First-principles data

Formula	Space group	System	Method	Calculated band gap [eV]
ordered MoS₀.₂₅Se₀.₇₅Te	Cm	under 4 GPa	DFT (LDA)	0.28
Pb2CdSn3S6	C2/m	-3% uniaxial strain along [100]	hybrid DFT (HSE06)	0.38